Simulation summary

[DFT-LDA] C26H8Br2F14N2O4 (space group P-1): theoretical band gap = 1.70 eV
[HSE06 hybrid DFT] CdHg2ZnTe4 (space group R3m): theoretical band gap = 0.68 eV
[HSE06+D3] CCl3F3Ge (space group C2/m), +3% uniaxial strain along [100], other dimensions held: theoretical band gap = 6.48 eV
[DD-PBE0] Ca1 O6 Pb1 Te1 (space group P312), on the lattice of SrPbTeO6: theoretical band gap = 3.87 eV
[HSE06 hybrid DFT] chalcopyrite copper gallium telluride, +0.5% uniaxial strain along [110]: theoretical band gap = 1.31 eV; vs experimental value: unstrained CuGaTe2 (chalcopyrite, I-42d): band gap 1.24 eV
[r2SCANh] Al2 Mg1 O6 Sn1 (space group P-3m1), at 4.5 GPa: theoretical band gap = 1.58 eV
[r2SCAN meta-GGA] La2 N4 Nb1 O2 Ta1 (space group Pm): theoretical band gap = 1.43 eV
[DFT (PBEsol)] kotulskite (palladium monotelluride) (space group P63/mmc), +2.25% shear strain between [0001] and [1-100]: theoretical band gap = 0.00 eV; vs experimental value: unstrained PdTe (NiAs type, P63/mmc): band gap 0 eV (a metal, no gap)
[evGW@r2SCAN] Ge1 Pt4 Si2 Sn1 Zr4 (space group Pm), -2.4% uniaxial strain along [001]: theoretical band gap = 1.43 eV
[AM05] Hg3 Pb2 S6 Zn1 (space group P3m1): theoretical band gap = 0.64 eV
[optB86b-vdW] Y3Pd2In3 (space group P-62m), -0.8% biaxial strain in the (0001) plane: theoretical band gap = 0.00 eV
[SCAN] Br6 Ni1 Pb1 (space group R-3): theoretical band gap = 0.19 eV
[Hartree-Fock] K4Li2AlGaP4 (space group I222), +1.5% biaxial strain in the (001) plane, other dimensions held: theoretical band gap = 7.91 eV
[DFT-LDA] Au2 Sc1 Si2 Y1 (space group P3m1), at 12 GPa: theoretical band gap = 0.00 eV
[r2SCAN+D3(BJ)] C6H10N2O4 (space group Ibam), at 4.5 GPa: theoretical band gap = 1.52 eV
[HSE06 hybrid DFT] cadmium sulfide (space group R3m), +3% uniaxial strain along [1-100]: theoretical band gap = 2.12 eV; vs experimental value: unstrained CdS (phase not stated): band gap 2.4 eV (direct, bulk)